Simulation summary

formula & symmetry & system & functional & remark & result \\
\hline
delafossite copper aluminum oxide & R3̄m & Re-for-Cu substitution, 1 in every 16 substituted & PBEsol & - & net spin magnetization integrated over the cell 4 μB; largest local magnetic moment (spin contribution) 1.824 μB \\
β-GaS & P63/mmc & Sb substituting for S, 1 in 16 & rVV10 & doubtful & net spin magnetization integrated over the cell 0.312 μB; largest local magnetic moment (spin contribution) 0.087 μB \\
Ca2Al2O5 & Ima2 & P substituting for O (site 3 of 3), 1 in 20 & r2SCAN & - & net spin magnetization integrated over the cell 1 μB; largest local magnetic moment (spin contribution) 0.383 μB \\
sodium trithiophosphate (Na₃POS₃) & Cmc2₁ & N-for-O substitution, 1 in every 4 substituted & LDA & - & net spin magnetization integrated over the cell 1 μB; largest local magnetic moment (spin contribution) 0.652 μB \\
ilmenite nickel titanate & - & Mo-for-Ti substitution, x_Mo = 25% & PBEsol & not the ground state & net spin magnetization integrated over the cell 6 μB; largest local magnetic moment (spin contribution) 1.435 μB \\
barium lanthanum tantalum oxide Ba₂LaTaO₆ & R3̄ & Cr-for-Ta substitution, 1 in every 4 substituted & r2SCAN & - & net spin magnetization integrated over the cell 1 μB; largest local magnetic moment (spin contribution) 0.982 μB \\
Na₃Sr₃La₃O₂F₁₆ & P1 & intermediate pair & r2SCAN & - & net spin magnetization integrated over the cell 2 μB; largest local magnetic moment (spin contribution) 0.910 μB; pair interaction energy (negative = attractive) 0.002 eV \\
vanadium nitride (VN) & I4₁md & Pb-for-vanadium substitution, 1 in every 18 substituted & r2SCAN+rVV10 & - & net spin magnetization integrated over the cell 0.951 μB; largest local magnetic moment (spin contribution) 0.408 μB \\
β-Y2Si2O7 & C2/m & Cr substituting for Si, 25% Cr & r2SCAN+rVV10 & - & net spin magnetization integrated over the cell 2 μB; largest local magnetic moment (spin contribution) 1.466 μB \\
Al₇As₂Sb₅ & Cm & neutral Al vacancy (site 2 of 7), 42 atoms/cell & AM05 & doubtful & net spin magnetization integrated over the cell 0.922 μB \\
ScGa4Al3N8 & Cm & Si substituting for Ga (site 4 of 4), 1 in 8 & PBEsol & doubtful: this method may have relaxed the cell to another structure than the given one & net spin magnetization integrated over the cell 0.091 μB; largest local magnetic moment (spin contribution) 0.015 μB \\
sodium scandium sulfide NaScS₂ & R3̄m & As-for-S substitution, 1 in every 14 substituted & TASK & - & net spin magnetization integrated over the cell 1 μB; largest local magnetic moment (spin contribution) 0.304 μB \\